Computed values

We ran r2SCAN on Ga2Ni2Cr (C2/m) and found that its net spin moment is 0.02 μB per atom.
When Co4Fe3 (I4/mmm) is calculated with r2SCAN, the net spin moment is 2.28 μB per atom.
When In2B (P21/m) is calculated with PBEsol, the net spin moment is 0.00 μB per atom.
When Ti2LiN3 (Cmcm) is calculated with r2SCAN, the net spin moment is 0.00 μB per atom.
When Bi4Ag4Sr3Ba (P2/m) is calculated with r²SCAN+rVV10, the net spin moment is 0.00 μB per atom.
We ran r2SCAN on Ba2GeSiP4 (Cmc2_1) and found that its net spin moment is 0.00 μB per atom.
When Sr5As2S2 (P2_1/c) is calculated with r2SCAN, the net spin moment is 0.00 μB per atom.
When AlPbF7 (P2_1) is calculated with r2SCAN, the net spin moment is 0.00 μB per atom.